DFT results

Q: What does r²SCAN+rVV10 give for atomic fluorine adsorbed on the clean (0001) facet of Co (adsorbate loading of 1.19 per nm²)?
A: The shortest bond from adsorbate F to surface Co is 2.02 Å.